{"compound": "stibnite antimony(III) sulfide", "system": "Mo incorporated on the Sb sublattice (Mo_{Sb}) (5-fold site), 1 of 16 replaced", "method": "r²SCAN+rVV10", "net spin moment of the cell [μB]": 3}
{"compound": "CdZn6S7", "space_group": "R3m", "system": "neutral H interstitial, 42-atom cell", "method": "DFT (r2SCAN)", "remark": "doubtful: the moment doesn't fit the electron count, so bands are partly filled on this k-mesh", "net spin moment of the cell [μB]": 0.875, "largest spin moment on one atom [μB]": 0.162}
{"compound": "Rb₂AcLaS₄", "space_group": "No. 10", "system": "P incorporated on the S sublattice (P_{S}) (next to 2 Ac, 1 La and 3 Rb), 1 of 16 replaced", "method": "DFT (PBEsol)", "net spin moment of the cell [μB]": 1, "largest spin moment on one atom [μB]": 0.570}
{"compound": "Ti₂SnPtS₈", "space_group": "No. 156", "system": "neutral S-site vacancy (V_{S}) (site 1 of 8), supercell size: 36 atoms", "method": "PBEsol+SOC", "remark": "doubtful: the moment doesn't fit the electron count, so bands are partly filled on this k-mesh", "net spin moment of the cell [μB]": 1.866, "largest spin moment on one atom [μB]": 0.482, "largest orbital moment on one atom, in size [μB]": 0.006}
{"compound": "spinel nickel germanate", "system": "Pb incorporated on the Ge sublattice (Pb_{Ge}), 1 of 4 replaced", "method": "DFT-LDA", "net spin moment of the cell [μB]": 15.94, "largest spin moment on one atom [μB]": 1.518}
{"compound": "K₂B₂S₇", "space_group": "No. 2", "system": "Ba incorporated on the K sublattice (Ba_{K}), 1 of 8 replaced", "method": "BLYP+D3(BJ)", "net spin moment of the cell [μB]": 1, "largest spin moment on one atom [μB]": 0.423}
{"compound": "BeCdGeO4", "space_group": "I-4", "system": "In substituting for Ge, 1 in 5", "method": "optPBE-vdW", "net spin moment of the cell [μB]": 1, "largest spin moment on one atom [μB]": 0.144}
{"compound": "Cd2HgSe3", "space_group": "R3", "system": "neutral Cd vacancy (site 2 of 2), 24-atom cell", "method": "DFT-LDA", "remark": "doubtful: the moment doesn't fit the electron count, so bands are partly filled on this k-mesh", "net spin moment of the cell [μB]": 1.175, "largest spin moment on one atom [μB]": 0.206}
{"compound": "SrCaCr₂O₈", "space_group": "No. 119", "system": "neutral O-site vacancy (V_{O}) (site 2 of 2), supercell size: 36 atoms", "method": "optPBE-vdW", "net spin moment of the cell [μB]": 2.001, "largest spin moment on one atom [μB]": 1.640}
{"compound": "Fe9PtNi2", "space_group": "P4/mmm", "system": "Ag substituting for Fe (next to 8 Fe), 1 in 18", "method": "optB88-vdW", "remark": "doubtful: the cells may differ in a second way, such as a distortion that only some of them made, so their differences needn't come from the stated change", "net spin moment of the cell [μB]": 42.68}
{"compound": "CdSbO₃", "space_group": "No. 146", "system": "neutral F interstitial (Fᵢ), supercell size: 30 atoms", "method": "vdW-DF-cx", "remark": "doubtful", "net spin moment of the cell [μB]": 0.124, "largest spin moment on one atom [μB]": 0.032}
{"compound": "MgZn7O8", "space_group": "R3m", "system": "Ni substituting for Zn (site 4 of 7), 1 in 21", "method": "DFT (PBEsol)", "remark": "doubtful: the moment doesn't fit the electron count, so bands are partly filled on this k-mesh", "net spin moment of the cell [μB]": 2.125, "largest spin moment on one atom [μB]": 1.529}
{"compound": "PdCl2", "system": "neutral Cl vacancy in a sheet, 36-atom cell", "method": "DFT (r2SCAN)", "net spin moment of the cell [μB]": 1, "largest spin moment on one atom [μB]": 0.603}
{"compound": "ScInAlN₃", "space_group": "No. 156", "system": "Pb incorporated on the In sublattice (Pb_{In}) (site 1 of 2), 1 of 6 replaced", "method": "HSEsol", "remark": "doubtful", "net spin moment of the cell [μB]": 0.500, "largest spin moment on one atom [μB]": 0.089}
{"compound": "Sc₂In₂AlN₅", "space_group": "No. 166", "system": "neutral In-site vacancy (V_{In}), supercell size: 40 atoms", "method": "r²SCAN+rVV10", "remark": "doubtful: the moment doesn't fit the electron count, so bands are partly filled on this k-mesh", "net spin moment of the cell [μB]": 1.308, "largest spin moment on one atom [μB]": 0.426}
{"compound": "Fe₅Co₇", "space_group": "No. 156", "system": "Ir incorporated on the Co sublattice (Ir_{Co}) (site 7 of 7), x_Ir = 4.76%", "method": "DFT (r2SCAN)", "remark": "doubtful: the result may owe much to the strain of another method's geometry", "net spin moment of the cell [μB]": 73.69, "largest spin moment on one atom [μB]": 2.680}
{"compound": "CdHg₂ZnTe₄", "space_group": "No. 111", "system": "Sb incorporated on the Zn sublattice (Sb_{Zn}), 1 of 4 replaced", "method": "DFT (PBEsol)", "remark": "doubtful", "net spin moment of the cell [μB]": 0.247, "largest spin moment on one atom [μB]": 0.059}
{"compound": "In₅GaP₅As", "space_group": "No. 156", "system": "C incorporated on the P sublattice (C_{P}) (site 4 of 5), 1 of 20 replaced", "method": "r²SCAN+rVV10", "remark": "doubtful", "net spin moment of the cell [μB]": 0.474, "largest spin moment on one atom [μB]": 0.049}
{"compound": "InAl₂P₃", "space_group": "No. 156", "system": "neutral P-site vacancy (V_{P}) (site 4 of 6), supercell size: 48 atoms", "method": "r²SCAN+D3(BJ)", "remark": "doubtful: the moment doesn't fit the electron count, so bands are partly filled on this k-mesh", "net spin moment of the cell [μB]": 0.556, "largest spin moment on one atom [μB]": 0.052}
{"compound": "Sr₃Sc₂Cu₂O₅Se₂", "space_group": "No. 139", "system": "neutral Sc-site vacancy (V_{Sc}), supercell size: 28 atoms", "method": "DFT (PBEsol)", "remark": "doubtful: the moment doesn't fit the electron count, so bands are partly filled on this k-mesh", "net spin moment of the cell [μB]": 0.839, "largest spin moment on one atom [μB]": 0.299}
{"compound": "CsClF₂", "space_group": "No. 166", "system": "S incorporated on the Cl sublattice (S_{Cl}), 1 of 8 replaced", "method": "vdW-DF", "net spin moment of the cell [μB]": 1, "largest spin moment on one atom [μB]": 0.790}
{"compound": "Sc₃InAl₂N₆", "space_group": "No. 47", "system": "Ge incorporated on the Al sublattice (Ge_{Al}), 1 of 8 replaced", "method": "DFT (PBEsol)", "remark": "doubtful", "net spin moment of the cell [μB]": 0.330, "largest spin moment on one atom [μB]": 0.058}
{"compound": "silver indium telluride", "space_group": "No. 33", "system": "Pb incorporated on the In sublattice (Pb_{In}), 1 of 8 replaced", "method": "DFT (PBEsol)", "remark": "doubtful: the moment doesn't fit the electron count, so bands are partly filled on this k-mesh", "net spin moment of the cell [μB]": 0.623, "largest spin moment on one atom [μB]": 0.070}
{"compound": "Zn₄Se₃Te", "space_group": "No. 38", "system": "neutral Zn-on-Te antisite defect (Zn_{Te}), supercell size: 32 atoms", "method": "MS-B86bl", "remark": "doubtful: the moment doesn't fit the electron count, so bands are partly filled on this k-mesh", "net spin moment of the cell [μB]": 1.889, "largest spin moment on one atom [μB]": 0.209}